formula	space group	case	method	remark	result
Sn2BNSe2	P21	temperature: 200	r2SCAN+rVV10	-	largest principal value of the r2SCAN BTE lattice thermal conductivity tensor at 200 K 10.61 W/(m K); average lattice thermal conductivity κL at 200 K without isotope scattering (Boltzmann transport equation, r2SCAN) 8.20 W/(m K); 4ph scattering rate Γ_4ph normalised by the total rate for heat-carrying modes at 200 K (BTE with r2SCAN force constants) 9.3 %; thermal-conductivity-weighted median phonon mean free path at 200 K from r2SCAN BTE calculations 28.0 nm
rhombohedral NiBiPb6TlSi6O21	No. 161	temperature: 200	r2SCAN meta-GGA	without scattering by spins	largest principal value of the r2SCAN BTE lattice thermal conductivity tensor at 200 K 1.00 W/(m K); average lattice thermal conductivity κL at 200 K without isotope scattering (Boltzmann transport equation, r2SCAN) 0.77 W/(m K); aa component of the lattice thermal conductivity tensor at 200 K (BTE with r2SCAN force constants) 0.66 W/(m K); b-axis lattice thermal conductivity at 200 K from the Boltzmann transport equation with r2SCAN 0.66 W/(m K); lattice thermal conductivity κL in the c direction at 200 K from the phonon BTE with the r2SCAN functional 1.00 W/(m K)